Calculations on Mg3ZnTe4 [P-43m] (+4.5% biaxial strain in the (111) plane) with r2SCAN+D3(BJ)-ATM yield a theoretical min. direct gap of 1.971 eV. With optB88-vdW, we obtain for AuAlS2 [Pccm] a harmonic mean of the directional hole effective masses of 0.317 m_0, a shear modulus (VRH average) of 16.69 GPa, a modulus of elasticity (Hill average) of 41.84 GPa and a ν_VRH of 0.253. With r2SCAN, we obtain for Pt5 Zn1 [Cmmm] an atomic volume of 14.9 Å³/atom. Calculations on Ti3Mo3PdAl [R3] with PET-MAD-S 1.6 (machine-learned potential) yield an atomic volume of 15.5 Å³/atom. With SCAN+rVV10, we obtain for HgSc4As4Se [R3m] an atomic volume of 28.2 Å³/atom. Calculations on ordered GaP0.4As0.4Sb0.2 [R3m] (under biaxial strain of -0.5% in the (10-10) plane) with HSE06 yield a theoretical band gap Eg of 0.50 eV. Calculations on ordered Mg0.2Zn0.8S0.2Se0.8 [I-4m2] ([001] axis strained uniaxially by -2%) with SevenNet-l3i5 (machine-learned potential) yield an E_strain of 1.122 meV atom⁻¹ and a uniaxial stress σ (positive in tension) of -0.740 GPa. Calculations on Ag1 Cu2 Pt1 [Cmmm] with HISS yield a theoretical band gap Eg of 0.00 eV. With PBEsol, we obtain for LuIrF6 [R-3] a ρ_calc of 6.395 g/cm^3, an average nearest-neighbour interatomic distance of 2.013 Å, a unit cell dimension a of 5.504 Å, a c of 14.29 Å and an average nearest-neighbor distance at the 6-coordinate Ir site of 1.997 Å. Calculations on Sc4B2SbTe [P-6m2] with PBEsol yield an atomic volume of 18.9 Å³/atom. With r2SCAN, we obtain for Hf1 Se2 Sn1 Te2 [Pm] a DOS within ~0.2 eV of EF of 0.213 states/eV per atom. With HSE06, we obtain for Li2InGaTe4 [I-4] (remark: without LO-TO splitting) an ω_max(Γ) of 322 1/cm.